Computed values

According to rev-vdW-DF2, AlTaSeS3 in C2/m (remark: doubtful: the cell and its end members may not have kept one structure) has an E_mix (ref. AlTaS4 and AlTaSe4, both P2/m) of 0.578 meV atom⁻¹.